Simulation summary

r2SCAN on HSE06 geometries predicts that Ca on Ga's site next to In on Ga's site in wurtzite GaN (space group P63mc) (charge +1, spin 1, about Cs symmetry, nucleus: Ga with 4 N at 1.91 to 1.99 Å, 1.99 Å from the atom with the most spin, mean of 2 alike) (remark: the isotropic part lacks core polarization; in a test radical the isotropic part was over 25% off the all-electron value) has a ⁶⁹Ga isotropic hyperfine coupling of -42.2 MHz and a b(⁶⁹Ga) (axial hf term, A∥ = a + 2b) of 0.72 MHz.